Sc6C in P-31m, trigonal
functional: MACE-MPA-0 (machine-learned potential)
Hill shear modulus: 24.49 GPa
Young's modulus E in the Hill approximation: 62.52 GPa
second-order elastic constant C11: 90.60 GPa
second-order elastic constant C12: 27.99 GPa
second-order elastic constant C13: 22.08 GPa
second-order elastic constant C33: 93.74 GPa

SnGeBi4Se8, two-dimensional structure
functional: r2SCAN+D3(BJ)
cell parameter a: 4.083 Å
length of lattice vector b: 7.073 Å
average nearest-neighbour interatomic distance: 2.817 Å
height difference Δz between the highest and lowest atoms: 10.88 Å
shortest Bi–X distance (X in the first shell): 2.835 Å
longest Bi bond length in the first coordination shell: 3.077 Å